Computed values

Calculations on Sr₂SbH in P4/nmm, No. 129 with HSE06 with spin-orbit coupling, on the junction's k-mesh yield a computed junction material's electronic gap including spin–orbit effects of 1.32 eV.
With HSE06 with spin-orbit coupling, on the junction's k-mesh, we obtain for CuInSnS₄ thiospinel in Imma, No. 74 a computed junction material's electronic gap including spin–orbit effects of 1.32 eV.
Calculations on Mg₂PtO₄ in Imma, No. 74 (plane: (1 0 0), donors: 5, acceptors: 5, bias: 0.3, permittivity: 2) with HSE06 with spin-orbit coupling, on the junction's k-mesh yield a computed junction material's electronic gap including spin–orbit effects of 2.96 eV.
With HSE06 with spin-orbit coupling, on the junction's k-mesh, we obtain for SrSe₃ in Aea2, No. 41 a computed junction material's electronic gap including spin–orbit effects of 1.08 eV.
With HSE06 with spin-orbit coupling, on the junction's k-mesh, we obtain for Cs2PbO2 in P-1 a computed junction material's electronic gap including spin–orbit effects of 2.69 eV.
With HSE06 with spin-orbit coupling, on the junction's k-mesh, we obtain for rock-salt MgS in Fm3̄m, No. 225 a computed junction material's electronic gap including spin–orbit effects of 3.77 eV.
With HSE06 with spin-orbit coupling, on the junction's k-mesh, we obtain for MgMoN₂ in P6₃/mmc, No. 194 (plane: (1 1 0), donors: 5, acceptors: 5, bias: 0.3) a computed junction material's electronic gap including spin–orbit effects of 1.23 eV.
With HSE06 with spin-orbit coupling, on the junction's k-mesh, we obtain for K₂PbO₂ in P1̄, No. 2 a computed junction material's electronic gap including spin–orbit effects of 2.72 eV.
Calculations on K₂NiP₂ in Cmcm, No. 63 with HSE06 with spin-orbit coupling, on the junction's k-mesh yield a computed junction material's electronic gap including spin–orbit effects of 1.91 eV.
With HSE06 with spin-orbit coupling, on the junction's k-mesh, we obtain for In₂Ge₂O₇ in Fd3̄m, No. 227 a computed junction material's electronic gap including spin–orbit effects of 3.09 eV.
With HSE06 with spin-orbit coupling, on the junction's k-mesh, we obtain for stannite CuZn₂InSe₄ a computed junction material's electronic gap including spin–orbit effects of 1.34 eV.
With HSE06 with spin-orbit coupling, on the junction's k-mesh, we obtain for AcN in P6₃mc, No. 186 (donors: 5, acceptors: 5, bias: 0.97) a computed junction material's electronic gap including spin–orbit effects of 0.83 eV.
With HSE06 with spin-orbit coupling, on the junction's k-mesh, we obtain for In2TeSe4 in I4/m a computed junction material's electronic gap including spin–orbit effects of 2.04 eV.
Calculations on InGeSe in R3̄m, No. 166 with HSE06 with spin-orbit coupling, on the junction's k-mesh yield a computed junction material's electronic gap including spin–orbit effects of 0.76 eV.
With HSE06 with spin-orbit coupling, on the junction's k-mesh, we obtain for Sr₂GaSbO₆ in I4/m, No. 87 a computed junction material's electronic gap including spin–orbit effects of 3.34 eV.
Calculations on Mg₂SnGeN₄ in Pmn2₁, No. 31 with HSE06 with spin-orbit coupling, on the junction's k-mesh yield a computed junction material's electronic gap including spin–orbit effects of 2.73 eV.
With HSE06 with spin-orbit coupling, on the junction's k-mesh, we obtain for cubic antiperovskite Ca₃PN a computed junction material's electronic gap including spin–orbit effects of 1.61 eV.
Calculations on ZnBe₂Te₃ in Cc, No. 9 with HSE06 with spin-orbit coupling, on the junction's k-mesh yield a computed junction material's electronic gap including spin–orbit effects of 2.39 eV.
Calculations on SrSnTeO₆ in P312, No. 149 with HSE06 with spin-orbit coupling, on the junction's k-mesh yield a computed junction material's electronic gap including spin–orbit effects of 4.59 eV.
With HSE06 with spin-orbit coupling, on the junction's k-mesh, we obtain for MgZnS2 in P-4m2 a computed junction material's electronic gap including spin–orbit effects of 3.78 eV.
Calculations on ilmenite NaBiO₃ in R3̄, No. 148 with HSE06 with spin-orbit coupling, on the junction's k-mesh yield a computed junction material's electronic gap including spin–orbit effects of 2.65 eV.
With HSE06 with spin-orbit coupling, on the junction's k-mesh, we obtain for chalcopyrite MgSiAs₂ a computed junction material's electronic gap including spin–orbit effects of 1.76 eV.
Calculations on chalcopyrite ZnSiAs₂ with HSE06 with spin-orbit coupling, on the junction's k-mesh yield a computed junction material's electronic gap including spin–orbit effects of 1.70 eV.
Calculations on ilmenite AgSbO3 in R-3 with HSE06 with spin-orbit coupling, on the junction's k-mesh yield a computed junction material's electronic gap including spin–orbit effects of 1.79 eV.